First-principles data

SrCaSbI [P4/mmm, #123] by r2SCAN+D3(BJ) => modulus of rigidity (Hill average) 20.66 GPa, E_Hill 50.94 GPa, elastic tensor component C11 48.59 GPa, elastic tensor component C12 25.18 GPa, elastic tensor component C13 8.40 GPa, elastic tensor component C33 113.6 GPa
Hg2ZnSTe2 [Imm2, #44] by SevenNet-0 (machine-learned potential) => modulus of rigidity (Hill average) 9.56 GPa, E_Hill 26.51 GPa, Poisson's ratio from the Hill-averaged bulk and shear moduli 0.387, polycrystalline longitudinal sound velocity 2.768 km s⁻¹, aggregate shear-wave velocity V_S 1.189 km s⁻¹, Debye temperature derived from elastic moduli 127.5 K
WGeSi [Cmcm, #63] by PET-OMat-S (machine-learned potential) => modulus of rigidity (Hill average) 137.0 GPa, E_Hill 330.8 GPa, Poisson's ratio from the Hill-averaged bulk and shear moduli 0.207, polycrystalline longitudinal sound velocity 5.850 km s⁻¹, aggregate shear-wave velocity V_S 3.554 km s⁻¹, Debye temperature derived from elastic moduli 479.2 K
CaZrS3 [R32, #155] by GGA-PBE => modulus of rigidity (Hill average) 24.93 GPa, E_Hill 66.46 GPa, elastic tensor component C11 96.06 GPa, elastic tensor component C12 55.01 GPa, elastic tensor component C13 48.69 GPa, elastic tensor component C33 99.57 GPa
Li2NbBiO6 [R-3] by MACE-MPA-0 (machine-learned potential) => modulus of rigidity (Hill average) 68.13 GPa, E_Hill 171.6 GPa, elastic tensor component C11 208.9 GPa, elastic tensor component C12 65.15 GPa, elastic tensor component C13 82.05 GPa, elastic tensor component C33 192.0 GPa
CoAgSb2 [P-3m1] by SevenNet-0 (machine-learned potential) => modulus of rigidity (Hill average) 24.27 GPa, E_Hill 67.09 GPa, elastic tensor component C11 138.6 GPa, elastic tensor component C12 90.65 GPa, elastic tensor component C13 69.13 GPa, elastic tensor component C33 125.6 GPa
LaY3Al8 [P-4m2, #115] by PET-OMAD-S (machine-learned potential) => modulus of rigidity (Hill average) 49.92 GPa, E_Hill 121.6 GPa, max. Γ phonon freq. (computed cell) 363.4 cm⁻¹, enthalpy of mixing ΔH_mix from the Fd-3m end members YAl2 and LaAl2 15.64 meV/atom, Poisson's ratio from the Hill-averaged bulk and shear moduli 0.218, polycrystalline longitudinal sound velocity 5.709 km s⁻¹
CdHg2ZnS4 [Cm] by Stillinger-Weber (force field) => modulus of rigidity (Hill average) 26.56 GPa, E_Hill 70.44 GPa
Ta2NbC3 [P-3m1] by SevenNet-0 (machine-learned potential) => modulus of rigidity (Hill average) 130.4 GPa, E_Hill 342.5 GPa, elastic tensor component C11 469.6 GPa, elastic tensor component C12 202.5 GPa, elastic tensor component C13 244.3 GPa, elastic tensor component C33 423.9 GPa
Ge3Si3N8 [Cc] by SevenNet-0+D3(BJ) (machine-learned potential) => modulus of rigidity (Hill average) 97.75 GPa, E_Hill 249.8 GPa
ordered PdGe0.5Si0.5 [P21/m, #11] by MACE-MPA-0 (machine-learned potential) => modulus of rigidity (Hill average) 49.84 GPa, E_Hill 132.0 GPa
Ta4Nb2O15 [Cm, #8] by MACE-MPA-0 (machine-learned potential) => modulus of rigidity (Hill average) 45.95 GPa, E_Hill 121.2 GPa, max. Γ phonon freq. (computed cell) 892.9 cm⁻¹, enthalpy of mixing ΔH_mix from the Cm end members Ta2O5 and Nb2O5 -1.571 meV/atom, Poisson's ratio from the Hill-averaged bulk and shear moduli 0.319, polycrystalline longitudinal sound velocity 5.041 km s⁻¹
InBP2 [P3m1, #156] by MACE-MPA-0 (machine-learned potential) => modulus of rigidity (Hill average) 23.44 GPa, E_Hill 63.29 GPa, elastic tensor component C11 84.00 GPa, elastic tensor component C12 40.84 GPa, elastic tensor component C13 69.58 GPa, elastic tensor component C33 181.8 GPa
In2Ga6P6SbAs [P1, #1] by MACE-MPA-0 (machine-learned potential) => modulus of rigidity (Hill average) 35.18 GPa, E_Hill 90.36 GPa, max. Γ phonon freq. (computed cell) 346.5 cm⁻¹, enthalpy of mixing ΔH_mix from the P1 end members InGa3P3As and InGa3P3Sb 2.170 meV/atom, Poisson's ratio from the Hill-averaged bulk and shear moduli 0.284, estimated Vickers hardness (empirical correlation) 5.313 GPa
YNb5VSn6 [Cmm2, #35] by PET-OMAD-S (machine-learned potential) => modulus of rigidity (Hill average) 72.55 GPa, E_Hill 180.9 GPa, max. Γ phonon freq. (computed cell) 247.2 cm⁻¹, enthalpy of mixing ΔH_mix from the P6/mmm end members YNb6Sn6 and YV6Sn6 9.138 meV/atom, Poisson's ratio from the Hill-averaged bulk and shear moduli 0.247, polycrystalline longitudinal sound velocity 5.111 km s⁻¹
Fe2PtPd [Pmmm] by EAM (force field) => modulus of rigidity (Hill average) 57.72 GPa, E_Hill 157.0 GPa, Poisson's ratio from the Hill-averaged bulk and shear moduli 0.360, polycrystalline longitudinal sound velocity 4.475 km s⁻¹, aggregate shear-wave velocity V_S 2.092 km s⁻¹, Debye temperature derived from elastic moduli 298.2 K
ordered Mg2.5Zn2.5Au [Pm, #6] by PET-OMAD-S (machine-learned potential) => modulus of rigidity (Hill average) 20.01 GPa, E_Hill 53.42 GPa, max. Γ phonon freq. (computed cell) 305.0 cm⁻¹
ScCu3In2O6 [C2/m, #12] by SevenNet-0 (machine-learned potential) => modulus of rigidity (Hill average) 29.61 GPa, E_Hill 82.50 GPa
BaCa2NSb [P4/mmm, #123] by GGA-PBE => modulus of rigidity (Hill average) 36.18 GPa, E_Hill 86.63 GPa, elastic tensor component C11 97.43 GPa, elastic tensor component C12 39.03 GPa, elastic tensor component C13 16.76 GPa
PtRuPd2Ni2Si3 [Amm2, #38] by MACE-MPA-0 (machine-learned potential) => modulus of rigidity (Hill average) 66.22 GPa, E_Hill 177.1 GPa, max. Γ phonon freq. (computed cell) 361.4 cm⁻¹, enthalpy of mixing ΔH_mix from the Amm2 end members PtPd3Ni2Si3 and PtRu3Ni2Si3 8.956 meV/atom, Poisson's ratio from the Hill-averaged bulk and shear moduli 0.337, polycrystalline longitudinal sound velocity 5.205 km s⁻¹
CaIrS3 [Cmcm] by SevenNet-l3i5 (machine-learned potential) => modulus of rigidity (Hill average) 29.05 GPa, E_Hill 78.33 GPa, max. Γ phonon freq. (computed cell) 384.3 cm⁻¹, Poisson's ratio from the Hill-averaged bulk and shear moduli 0.348, polycrystalline longitudinal sound velocity 4.660 km s⁻¹, aggregate shear-wave velocity V_S 2.250 km s⁻¹
SrCaSn2O6 [Fm-3m, #225] by MACE-MPA-0 (machine-learned potential) => modulus of rigidity (Hill average) 84.65 GPa, E_Hill 212.8 GPa, max. Γ phonon freq. (computed cell) 799.0 cm⁻¹, Poisson's ratio from the Hill-averaged bulk and shear moduli 0.257, polycrystalline longitudinal sound velocity 6.793 km s⁻¹, aggregate shear-wave velocity V_S 3.887 km s⁻¹
ordered Sn0.5Si0.5O2 [C2, #5] by MACE-MPA-0 (machine-learned potential) => modulus of rigidity (Hill average) 19.37 GPa, E_Hill 48.98 GPa, max. Γ phonon freq. (computed cell) 1105 cm⁻¹
ZnCdSn2O6 [R3, #146] by MACE-MPA-0 (machine-learned potential) => modulus of rigidity (Hill average) 35.58 GPa, E_Hill 97.75 GPa, max. Γ phonon freq. (computed cell) 585.1 cm⁻¹, enthalpy of mixing ΔH_mix from the R-3 end members CdSnO3 and ZnSnO3 7.639 meV/atom, Poisson's ratio from the Hill-averaged bulk and shear moduli 0.374, polycrystalline longitudinal sound velocity 5.129 km s⁻¹
CsRbSnCl6 [F-43m, #216] by GGA-PBEsol => modulus of rigidity (Hill average) 6.39 GPa, E_Hill 16.19 GPa, max. Γ phonon freq. (computed cell) 296.1 cm⁻¹, enthalpy of mixing ΔH_mix from the Fm-3m end members Cs2SnCl6 and Rb2SnCl6 1.525 meV/atom, Poisson's ratio from the Hill-averaged bulk and shear moduli 0.267, polycrystalline longitudinal sound velocity 2.431 km s⁻¹
Cu2InAlO4 [R-3m, #166] by SevenNet-0 (machine-learned potential) => modulus of rigidity (Hill average) 37.47 GPa, E_Hill 103.1 GPa, elastic tensor component C11 164.5 GPa, elastic tensor component C12 84.89 GPa, elastic tensor component C13 107.3 GPa, elastic tensor component C33 451.2 GPa
Mg2CuAuF6 [Fm-3m, #225] by PET-MAD-S 1.6 (machine-learned potential) => modulus of rigidity (Hill average) 38.85 GPa, E_Hill 102.7 GPa, max. Γ phonon freq. (computed cell) 562.0 cm⁻¹, Poisson's ratio from the Hill-averaged bulk and shear moduli 0.322, polycrystalline longitudinal sound velocity 4.985 km s⁻¹, aggregate shear-wave velocity V_S 2.557 km s⁻¹
InGa2Sb3 [I-4m2] by PET-MAD-S 1.6 (machine-learned potential) => modulus of rigidity (Hill average) 25.45 GPa, E_Hill 64.33 GPa, elastic tensor component C11 83.73 GPa, elastic tensor component C12 17.66 GPa, elastic tensor component C13 34.35 GPa, elastic tensor component C33 68.37 GPa
Li6La2C2SeS [Cm, #8] by PET-MAD-S 1.6+D3(BJ) (machine-learned potential) => modulus of rigidity (Hill average) 46.92 GPa, E_Hill 113.5 GPa, max. Γ phonon freq. (computed cell) 553.4 cm⁻¹, enthalpy of mixing ΔH_mix from the P3m1 end members Li3LaCS and Li3LaCSe 2.486 meV/atom
In4P3As [I212121] by GGA-PBE => modulus of rigidity (Hill average) 29.63 GPa, E_Hill 75.68 GPa
SiAs2O7 [P21/c, #14] by MACE-MPA-0 (machine-learned potential) => modulus of rigidity (Hill average) 67.03 GPa, E_Hill 168.2 GPa, max. Γ phonon freq. (computed cell) 936.4 cm⁻¹, Poisson's ratio from the Hill-averaged bulk and shear moduli 0.255, polycrystalline longitudinal sound velocity 6.902 km s⁻¹, aggregate shear-wave velocity V_S 3.958 km s⁻¹
diamond cubic Si [Fd-3m, #227] by PW91 => modulus of rigidity (Hill average) 62.73 GPa, E_Hill 152.4 GPa, elastic tensor component C11 153.5 GPa, elastic tensor component C12 56.69 GPa, elastic tensor component C44 74.63 GPa, Poisson's ratio from the Hill-averaged bulk and shear moduli 0.214 [experiment: shear modulus = 68.9 GPa, Young's modulus = 160 GPa (diamond), C11 = 165.7 GPa (single crystal, 298 K, adiabatic), C12 = 63.9 GPa (diamond, 300 K), C44 = 79.56 GPa (cubic, single crystal), Poisson's ratio = 0.23 (substrate)]